DFT results

r²SCAN gives AlGaNi4Ti2 (P-3m1) a Drude plasma frequency of 4.04 eV, an rms Fermi velocity ⟨v_F²⟩^(1/2) of 3.46 ×10⁵ m/s, a bulk resistivity × electron mean free path of 11.1 ×10⁻¹⁶ Ω m², a lowest Drude plasma frequency of 3.27 eV, a highest plasma frequency ωp in any direction of 4.37 eV and a best-axis ρλ of 9.70 ×10⁻¹⁶ Ω m².

r²SCAN gives In3La3Zn8 (Immm) a formation energy of -0.4 eV per atom.